La3Ga2Sn2 (Immm); r2SCAN meta-GGA; density of states at the Fermi level 0.48 per eV per atom
TiSr2Rb4As4 (Cc, #9); r2SCAN+rVV10; nearest-neighbour Ti–As distance 2.46 Å; nearest-neighbour Sr–As distance 3.13 Å; nearest-neighbour Rb–As distance 3.34 Å
BaCs4P6O18 (P31c, #159); r2SCAN meta-GGA; formation energy -2.55 eV/atom
Ga5ZnCa6 (Cmmm, #65); r2SCAN meta-GGA; 11 component of the elastic stiffness tensor in Voigt notation 91.5 GPa; 12 component of the elastic stiffness tensor in Voigt notation 3.1 GPa; 13 component of the elastic stiffness tensor in Voigt notation 29.9 GPa; 22 component of the elastic stiffness tensor in Voigt notation 91.4 GPa; 23 component of the elastic stiffness tensor in Voigt notation 29.8 GPa; 33 component of the elastic stiffness tensor in Voigt notation 65.0 GPa
Zn4(P2Se6)3 (C2/m); HSE06 hybrid DFT; theoretical smallest direct gap 1.82 eV; theoretical Eg^SOC 1.73 eV
Mn3IBr7 (Cm, #8); HSE06 hybrid DFT; largest sphere-integrated Mn moment magnitude 4.33 μB; largest sphere-integrated Br moment magnitude 0.11 μB
AlZn2Ti2 (Cmmm, #65); r2SCAN meta-GGA; 11 component of the elastic stiffness tensor in Voigt notation 227 GPa; 12 component of the elastic stiffness tensor in Voigt notation 75.4 GPa; 13 component of the elastic stiffness tensor in Voigt notation 62.6 GPa; 22 component of the elastic stiffness tensor in Voigt notation 217 GPa; 23 component of the elastic stiffness tensor in Voigt notation 61.9 GPa; 33 component of the elastic stiffness tensor in Voigt notation 203 GPa
SnCl4·3H2O (P21/c); r2SCAN+rVV10; ⟨q_Bader⟩(Sn) 2.30 e; ⟨q_Bader⟩(O) -1.24 e; ⟨q_Bader⟩(H) 0.64 e; ⟨q_Bader⟩(Cl) -0.60 e
NpAg2Tl2S4 (C2/m, #12); r2SCAN meta-GGA; number of electrons in occupied 5f states per Np atom 4.0; occupied Np 5f band center relative to the valence band maximum -0.95 eV; number of electrons in occupied 3p states per S atom 4.6; occupied S 3p band center relative to the valence band maximum -2.53 eV
SbSe (Imm2, #44); r2SCAN+rVV10; cell volume per atom 29.4 Å³ per atom
BaCe(PO4)2 (C2); r2SCAN meta-GGA; hole mass 8° off [10−1] 3.1 m0; hole mass along the b-axis 3.4 m0; hole mass 13° off [101] 7.8 m0
Rh3Ni3Nb2 (Pmmm, #47); r2SCAN meta-GGA; 11 component of the elastic stiffness tensor in Voigt notation 368 GPa; 12 component of the elastic stiffness tensor in Voigt notation 182 GPa; 13 component of the elastic stiffness tensor in Voigt notation 200 GPa; 22 component of the elastic stiffness tensor in Voigt notation 360 GPa; 23 component of the elastic stiffness tensor in Voigt notation 189 GPa; 33 component of the elastic stiffness tensor in Voigt notation 367 GPa